DFT results

With rev-vdW-DF2, we obtain for splitting of CH₂NH* into co-products CH₂* and NH* on the (0001) face of ruthenium (remark: this method missed its lab check) an activation barrier from the adsorbed reactant of 1.07 eV and an energy of the transition state relative to the gas-phase reactant of -0.88 eV.
Calculations on the reaction Al(N(CH3)2)(CH3)* → Al(N(CH3)2)* + CH3* on Mo(321) with rev-vdW-DF2 (remark: this method missed its lab check) yield an activation barrier from the adsorbed reactant of 0.12 eV.